Simulation summary

DD-r2SCAN run on β-Si3N4, Pb_{Si} defect, total magnetic moment 1 μB for q = -1 and 0 μB for q = -2 (remark: one charge is never the lowest (negative U); it has rearranged away from the named sites; one vibration describes it poorly; from an extrapolated curve; such barriers missed their lab check, and real ones can be far lower) finished: classical hole trapping barrier from configuration-coordinate potential energy curves, defect charge -2 before capture = 2.30 eV
DD-r2SCAN run on 4H-SiC, Be_{C} defect, cubic-like C lattice site (k), N↑ − N↓ = 0 at charge +2 and 1 at charge +1 (moments in μB), local-minimum but not lowest-energy structure at charge +1 (remark: it has rearranged away from the named sites; one charge is never the lowest (negative U); from an extrapolated curve; such barriers missed their lab check, and real ones can be far lower) finished: classical electron trapping barrier from configuration-coordinate potential energy curves, defect charge +2 before capture = 1.63 eV
DD-r2SCAN run on wurtzite GaN (space group P63mc), F on N's site, net spin 0 μB at charge +2 and 1 μB at charge +1 (remark: one charge is never the lowest (negative U); one vibration describes it poorly; from an extrapolated curve; such barriers missed their lab check, and real ones can be far lower) finished: classical electron trapping barrier from configuration-coordinate potential energy curves, defect charge +2 before capture = 0.06 eV, E_b (Marcus), electron capture, q = +2 = 0.07 eV, Marcus barrier height for hole trapping at the defect with charge +1 = 0.80 eV
r2SCAN meta-GGA run on baddeleyite-type HfO2, Mg_{Hf} defect, total magnetic moment 1 μB for q = -1 and 0 μB for q = -2 (remark: one charge is never the lowest (negative U); the host also self-traps holes; from an extrapolated curve; such barriers missed their lab check, and real ones can be far lower) finished: classical hole trapping barrier from configuration-coordinate potential energy curves, defect charge -2 before capture = 0.01 eV, Marcus barrier height for hole trapping at the defect with charge -2 = 0.05 eV